Simulation summary

compound & space group & functional & adhesion energy per unit area on Mg(0001) calculated with r2SCAN+rVV10 [J m⁻²] & r2SCAN+rVV10 wetting ratio with Mg(0001) \\
\hline
Sc2Mg2N & #164 & r2SCAN+rVV10 & 2.43 & 1.72 \\